Computed values

We ran r2SCAN+rVV10 on a short-circuited W(110)/Hf0.5Zr0.5O2(001)/W(110) capacitor with a polar Pca2_1 film (8 cation planes thick, ordered alloy, bcc W strained to fit the film, single domain, polarization counted from cubic fluorite, with Si in place of all the outermost cations at its top interface, polarized toward the top interface) (remark: not checked against measurements) and found that its electron barrier shift ΔΦ_e at the upper interface (nonstoichiometric minus stoichiometric) is -0.68 eV. We ran PBEsol on r2SCAN+rVV10 geometries on a short-circuited Mo(110)/Hf0.5Zr0.5O2(001)/Mo(110) capacitor with a polar Pca2_1 film (8 cation planes thick, ordered alloy, bcc Mo strained to fit the film, abrupt single-domain model, polarization counted from cubic fluorite, with W in place of all the outermost cations and 1 O added for each outermost cation at its top interface, polarized toward the top interface) (remark: not checked against measurements) and found that its electron barrier shift ΔΦ_e at the upper interface (nonstoichiometric minus stoichiometric) is -0.02 eV. When a short-circuited Ru(0001)/Hf0.5Zr0.5O2(111)/Ru(0001) capacitor with a polar Pca2_1 film (6 cation planes thick, ordered alloy, hcp Ru strained to fit the film, abrupt single-domain model, polarization counted from cubic fluorite, with 1 O removed for each outermost cation at its top interface, polarized away from the top interface) is calculated with LDA on r2SCAN+rVV10 geometries (remark: not checked against measurements), the electron barrier shift ΔΦ_e at the upper interface (nonstoichiometric minus stoichiometric) is -0.23 eV. We ran LDA on r2SCAN+rVV10 geometries on a shorted capacitor of wurtzite Al0.67Sc0.33N (0001) between Ti-ended TiN(111) electrodes (8 cation planes thick, ordered alloy with zigzag chains of the rarer cation, rock-salt TiN strained to fit the film, single domain, with 1/3 N added for each outermost cation at its top interface, polarized away from the top interface) (remark: not checked against measurements; the electrode is strained by up to 5.6%; an interface reacted; carriers spilled into the film in r2SCAN+rVV10, so barriers and fields reflect a pinned band edge, not the interface) and found that its electron barrier shift ΔΦ_e at the upper interface (nonstoichiometric minus stoichiometric) is -0.97 eV. We ran PBEsol on r2SCAN+rVV10 geometries on a shorted capacitor of wurtzite Al0.67Sc0.33N (0001) between Pt(111) electrodes (8 cation planes thick, ordered alloy with zigzag chains of the rarer cation, fcc Pt strained to fit the film, abrupt single-domain model, with 1/3 H added for each outermost cation at its top interface, polarized toward the top interface) (remark: not checked against measurements) and found that its electron barrier shift ΔΦ_e at the upper interface (nonstoichiometric minus stoichiometric) is -0.07 eV. We ran LDA on r2SCAN+rVV10 geometries on a shorted metal-ferroelectric-metal structure of Pca2_1 Hf0.5Zr0.5O2(001) with Ti-terminated TiN(111) as top and bottom electrodes (8 cation planes thick, ordered alloy, rock-salt TiN strained to fit the film, abrupt single-domain model, polarization counted from cubic fluorite, with 1/6 O removed for each outermost cation at its top interface, polarized away from the top interface) (remark: not checked against measurements; the film became distorted at an interface; the reference film became distorted at an interface) and found that its electron barrier shift ΔΦ_e at the upper interface (nonstoichiometric minus stoichiometric) is -0.04 eV. When a w-Al0.67Sc0.33N(0001) capacitor (Al(111) electrodes, shorted, V = 0) (8 cation planes thick, ordered alloy with zigzag chains of the rarer cation, fcc Al strained to fit the film, abrupt single-domain model, with 1/3 O added for each outermost cation at its top interface, polarized toward the top interface) is calculated with TASK on r2SCAN+rVV10 geometries (remark: not checked against measurements; an electrode reconstructed; an electrode reconstructed in the reference capacitor), the electron barrier shift ΔΦ_e at the upper interface (nonstoichiometric minus stoichiometric) is -0.42 eV. When a P4mm BaTiO3(001) slab between two RuO2-terminated SrRuO3(001) electrodes held at the same potential (17 cation planes thick, ending in BaO, cubic perovskite SrRuO3 strained to fit the film, abrupt single-domain model, with Sr in place of all the outermost cations at its top interface, polarized away from the top interface) is calculated with RPBE on r2SCAN+rVV10 geometries (remark: not checked against measurements; sensitive to spin; a band edge may be pinned at the Fermi level; sensitive to spin in the reference capacitor), the electron barrier shift ΔΦ_e at the upper interface (nonstoichiometric minus stoichiometric) is 0.06 eV. We ran PBEsol on r2SCAN+rVV10 geometries on a shorted capacitor of tetragonal (P4mm) PbTiO3 (001) between SrO-ended SrRuO3(001) electrodes (17 cation planes thick, ending in TiO2, cubic perovskite SrRuO3 strained to fit the film, abrupt single-domain model, with Sn in place of all the outermost cations at its top interface, polarized toward the top interface) (remark: not checked against measurements; sensitive to spin; a band edge is near the Fermi level in r2SCAN+rVV10, so carriers may spill into the film; sensitive to spin in the reference capacitor; carriers spilled into the film in r2SCAN+rVV10, so barriers and fields reflect a pinned band edge, not the interface in the reference capacitor) and found that its electron barrier shift ΔΦ_e at the upper interface (nonstoichiometric minus stoichiometric) is -0.03 eV. We ran r2SCAN+rVV10 on a shorted capacitor of tetragonal (P4mm) PbTiO3 (001) between Pt(001) electrodes (17 cation planes thick, ending in PbO, fcc Pt strained to fit the film, single domain, with Ba in place of all the outermost cations at its top interface, polarized toward the top interface) (remark: not checked against measurements; carriers spilled into the film in r2SCAN+rVV10, so barriers and fields reflect a pinned band edge, not the interface) and found that its electron barrier shift ΔΦ_e at the upper interface (nonstoichiometric minus stoichiometric) is -0.98 eV.